Simulation summary

crystal	space group	system	method	remark	result
kagome-staircase nickel orthovanadate	-	-	Boltzmann equation in r2SCAN+U	-	share of the lattice thermal conductivity that is tunnelling between modes at 300 K by the Boltzmann equation in r2SCAN+U 3.48 %; mean width of the phonons, as a share of their frequency, at 300 K by the Boltzmann equation in r2SCAN+U 1.42 %
potassium palladium oxide (KPd2O3)	R-3m, #166	-	HSE06 with spin-orbit coupling where it matters, at 300 K	-	density-of-states mass of the holes in HSE06 2.88 mₑ
Zr2ZnIn3	I-4m2	spin-orbit: if heavy	r2SCAN with the coupling to phonons	-	Sommerfeld coefficient γ in r2SCAN, with any correction for spin-orbit coupling 6.37 mJ/(mol K²)
BeSiP2	I-42d, #122	-	perturbation theory (r2SCAN)	-	electronic permittivity, as AMSET was given it 8.7
intermetallic ErNiAl4	Cmcm, #63	-	r2SCAN, for the best-conducting or the mean polarisation	above a zero of ε1 at 1.99 eV that is too damped to count	energy of the lowest plasmon for the best-conducting or the mean polarisation 15.90 eV
calcium hafnium selenide (CaHf4Se8)	R-3m, #166	-	r2SCAN, from the Fermi surface	-	mean plasma frequency 3.09 eV
hafnium osmium silicide (HfOsSi)	Ima2, #46	-	DFT-r2SCAN	-	bulk modulus 237 GPa
Heusler Fe2TiGa	-	-	DFT-r2SCAN	-	width of the hyperbolic range of photon energy 0.00 eV; chroma C* 6; lightness L* 77.8; redness a* 2; yellowness b* 6; least plasma energy over polarisations 4.17 eV